tetragonal CoMo3 in P4/mmm, on the lattice of Fe3Co / PBE / density of states within about 0.2 eV of the Fermi level: 1.085 states/eV per atom / mean Fermi velocity: 4.000 10⁵ m/s / spin polarisation near the Fermi level: -9.71 % / largest spin moment on one atom: 0.920 μB
monoclinic ordered Hf0.5Ti0.5Si in P21/m, -0.8% uniaxial strain along [100] / PBE / density of states within about 0.2 eV of the Fermi level: 0.277 states/eV per atom / energy relative to the unstrained cell: 0.900 meV/atom / uniaxial stress, positive in tension: -2.200 GPa
Sn3Se4Te2 in P-3m1 / PBEsol+D3(BJ) (remark: doubtful: the k-mesh, or the interpolation on it, may be too coarse) / density of states within about 0.2 eV of the Fermi level: 0.281 states/eV per atom
hexagonal NbS4W in P-6m2, +1% biaxial strain in the (0001) plane / GFN1-xTB (tight binding) / density of states within about 0.2 eV of the Fermi level: 0.761 states/eV per atom / energy relative to the unstrained cell: 2.163 meV/atom / mean in-plane stress, positive in tension: 1.827 GPa
trigonal IKPdS6 in P312 / BLYP / density of states within about 0.2 eV of the Fermi level: 0.623 states/eV per atom
trigonal Al6CoCu2 in P-3m1 / r²SCAN / density of states within about 0.2 eV of the Fermi level: 0.375 states/eV per atom
tetragonal ordered SnCd0.5Zn0.5O2 in P4/mmm / PBE / density of states within about 0.2 eV of the Fermi level: 0.172 states/eV per atom
Cd4ZnO5 in R-3m / PBE (remark: doubtful) / density of states within about 0.2 eV of the Fermi level: 0.028 states/eV per atom
orthorhombic MoN3W2 in Amm2, -1.5% biaxial strain in the (010) plane / PBE / density of states within about 0.2 eV of the Fermi level: 0.513 states/eV per atom / mean in-plane stress, positive in tension: -11.90 GPa
orthorhombic CoFeNiPt in Pmmm, +0.8% biaxial strain in the (010) plane / optB88-vdW / density of states within about 0.2 eV of the Fermi level: 0.742 states/eV per atom / mean Fermi velocity: 3.570 10⁵ m/s / spin polarisation near the Fermi level: -50.39 % / largest spin moment on one atom: 2.938 μB / energy relative to the unstrained cell: 0.719 meV/atom / mean in-plane stress, positive in tension: 1.184 GPa
tetragonal CoCu in I41/amd / PBE / density of states within about 0.2 eV of the Fermi level: 0.982 states/eV per atom / mean Fermi velocity: 2.839 10⁵ m/s / spin polarisation near the Fermi level: -67.09 % / largest spin moment on one atom: 1.630 μB / Drude plasma energy (mean over directions): 6.150 eV / Drude plasma energy (in the basal plane): 6.223 eV
HfWC2 in P4/mmm / PBE / density of states within about 0.2 eV of the Fermi level: 0.360 states/eV per atom / mean Fermi velocity: 7.610 10⁵ m/s / shear modulus (Hill average): 199.9 GPa / Young's modulus (Hill average): 490.9 GPa / elastic constant C11: 536.5 GPa / elastic constant C12: 241.3 GPa